Calculated properties

According to HSE, Zr2PdNi3In2 intermetallic [P-4m2, no. 115] has a bulk modulus of 150 GPa. At the GGA-PBEsol level, TaNb3W2Mo6 [Immm] (at 9 GPa) shows a volume of 16 Å³/atom. According to GGA-PBEsol, the cesium rhodium selenide CsRhSe2 [R-3m, no. 166] has an electron effective mass of 0.27 m_e. According to r²SCAN, KTlCdHfS4 [I222] has a formation energy of -1.2 eV/atom. At the r²SCAN level, LiNbIrTl intermetallic [F-43m, no. 216] (fixed LiNbIrAl cell) shows a hole mass (harmonic mean over directions) of 0.258 m_e, a shear modulus (Hill average) of 82.53 GPa, a Young's modulus (Hill average) of 224.6 GPa, an elastic constant C11 of 331.2 GPa and an elastic constant C12 of 238.6 GPa. At the Stillinger-Weber (force field) level, Cd7Se3Te4 [R3m] shows a lowest optical phonon at the zone centre (negative if imaginary) of 24.30 cm⁻¹. At the HSE level, potassium cyanide [Cc, no. 9] (pressure: 2 GPa) shows a computed smallest direct gap of 6.545 eV and a median energy of the optical transitions of 12.12 eV. According to PET-OMat-S+D3(BJ) (machine-learned potential), C3H3N7S3 [P-1, no. 2] (pressure: 1.5 GPa) has a volume of 12 Å³/atom.